SrGa4(112) (I4/mmm) on HfS2(0001) (P-3m1) | r²SCAN+rVV10 with HSE06 band edges (remark: this method failed a lab check: a barrier's change between two metals on one substrate) | Schottky barrier Φ_n: 0.24 eV | Schottky barrier Φ_p: 1.61 eV
ZnSiAs2(100) (I-42d)/AlInP2(001) (P-4m2) [zincblende (100)], lattice match 4 | r²SCAN+rVV10 with dielectric-dependent hybrid r²SCAN band edges (remark: not checked against measurements) | valence band offset E_v(film) − E_v(substrate): 0.61 eV | conduction band offset E_c(film) − E_c(substrate): 0.01 eV
C54-TiSi2(111)/Si(001) interface with interstitial O, at a coverage of 1.12 × 10¹⁴ atoms cm⁻² | DFT-HSE06 (remark: an idealized interface; the same calculation in r2SCAN failed its lab check) | segregation energy relative to bulk silicon: -0.74 eV | impurity segregation energy at the interface with respect to bulk TiSi2 (C54): -2.48 eV | difference in impurity formation energy, bulk C54-TiSi2 minus bulk Si: 1.74 eV | Δφ_Bn, doped minus clean interface: -0.04 eV
film of In4Sn3O12(001) (P-1) on LaOS(111) (Cmce) | r²SCAN+rVV10 | work of separation: 1.17 J m⁻² | shortest interatomic distance across the interface: 2.13 Å | interface dipole Δ: 2.05 eV
Os(0001) deposited on MgO(001) | r²SCAN+rVV10 (remark: this method failed a lab check: a work of adhesion's change between two substrates) | work of separation: 0.73 J m⁻² | work of adhesion (lesser of the work of separation and twice the metal surface energy): 0.73 J m⁻² | contact angle: 143 °
film of Zr3Ge(110) (P42/n) on WS2(0001) (P63/mmc) | r²SCAN+rVV10 (remark: this method failed a lab check: work of separation) | work of separation: 2.14 J m⁻²
BeS(110) (F-43m)/SiO2(100) (P41212) | r²SCAN+rVV10 with HSE06 band edges | valence band offset E_v(film) − E_v(substrate): 1.88 eV | conduction band offset E_c(film) − E_c(substrate): -1.60 eV
SrTiO3(110) (Pm-3m)/Al2O3(100) (C2/m) | r²SCAN+rVV10 with HSE06 band edges | valence band offset E_v(film) − E_v(substrate): -0.40 eV | conduction band offset E_c(film) − E_c(substrate): -3.70 eV
InGaAs2(100) (P-4m2) [zincblende (110)]/CdGeAs2(110) (I-42d) | r²SCAN+rVV10 (remark: not checked against measurements) | valence band offset E_v(film) − E_v(substrate): 0.03 eV | conduction band offset E_c(film) − E_c(substrate): 0.15 eV
a-Zr0.7Al0.3O1.85/4H-SiC interface | DFT-r2SCAN (remark: a learned potential made the glass) | insulator density: 4.710 g/cm^3 | gate dielectric optical permittivity ε_opt: 4.056
Os(0001)–ML MoTe2 interface | r²SCAN+rVV10 with HSE06 band edges (remark: this method failed a lab check: a barrier's change between two contacts, against spectra) | Schottky barrier Φ_n: 0.733 eV | Schottky barrier Φ_p: 0.643 eV
amorphous AlNdO3 on 4H-SiC | DFT-r2SCAN (remark: a learned potential made the glass) | insulator density: 5.131 g/cm^3 | gate dielectric optical permittivity ε_opt: 3.406